Formula; Symmetry; Case; Method; Remark; Result
tetragonal CaRh2GaGe; I4mm; -; N12; -; near-Fermi-level density of states (DOS, window half-width ≈ 0.4 eV) 0.415 states/eV per atom
tetragonal CaNiSb2; P4/nmm; neutral missing antimony atom (VSb) (4-fold site), cell size N_atoms = 32; LDA; -; near-Fermi-level density of states (DOS, window half-width ≈ 0.4 eV) 0.622 states/eV per atom
tetragonal Ir8Pt; I4/mmm; neutral missing iridium atom (VIr) (next to 11 Ir and 1 Pt), cell size N_atoms = 27; SG4; -; near-Fermi-level density of states (DOS, window half-width ≈ 0.4 eV) 1.033 states/eV per atom
monoclinic Y2Sc2BBr5; C2/m; -; HSE06; -; near-Fermi-level density of states (DOS, window half-width ≈ 0.4 eV) 0.303 states/eV per atom
WTiMo2S8; Imm2; -; HSEsol; -; near-Fermi-level density of states (DOS, window half-width ≈ 0.4 eV) 0.173 states/eV per atom
trigonal NbWSi2C4; P3m1; carbon-site nitrogen (NC) (next to 1 Si and 3 W), substituted fraction x = 1/16; HSEsol; doubtful: the cell isn't fully relaxed; near-Fermi-level density of states (DOS, window half-width ≈ 0.4 eV) 0.189 states/eV per atom
Ge2SbTe2Se; Pm; -; rVV10; -; "near-Fermi-level density of states (DOS, window half-width ≈ 0.4 eV) 0.275 states/eV per atom; alloy formation enthalpy from the P21/m parent compounds Ge2SbSe3 and Ge2SbTe3 1.906 meV/atom"
tetragonal Mg5AgSn4; P4/mmm; neutral hydrogen at an interstitial site (H_i), cell size N_atoms = 40; PBEsol; -; near-Fermi-level density of states (DOS, window half-width ≈ 0.4 eV) 0.423 states/eV per atom